{"compound": "hydroxylated α-phase Al2O3(0001) at 15.3 bridging OH per nm²", "system": "reaction O-H* + Sn(iPr)(NMe2)3 → O-Sn(iPr)(NMe2)2* + HNMe2 (first ligand exchange), simulation box cross-sectional area: 1.37 nm2", "method": "r2SCAN+rVV10", "vacuum-referenced highest occupied level of the unreacted slab [eV]": -5.57, "E_LUMO of the slab vs. vacuum (before the step) [eV]": -0.60, "vacuum-referenced highest occupied level of the reacted slab once any volatile product has desorbed [eV]": -4.93, "lowest unoccupied energy level of the product slab with respect to vacuum, without any gaseous by-product [eV]": -0.79}